Simulation summary

low-density a-InGaZnO4 model with ρ = 5.24 g·cm⁻³, O atom (neighbours Ga at 1.92 Å (which has 4 O), In at 2.16 Å (4 O), In at 2.37 Å (6 O), Zn at 2.37 Å (4 O); 2.19 Å from the defect) at an O vacancy (charge +2; the missing O was bonded to 1 In and 2 Ga; nearest metals Ga at 1.9 Å, Ga at 2.0 Å, In at 2.6 Å, In at 3.0 Å and Zn at 3.5 Å); LAK with a full core hole on r²SCAN geometries (remark: such values missed their lab check; a learned potential made the glass); O K-edge XAS onset shift vs. the same atom in the defect-free structure: 0.45 eV; O K-edge XAS centroid shift vs. the same atom in the defect-free structure: -0.42 eV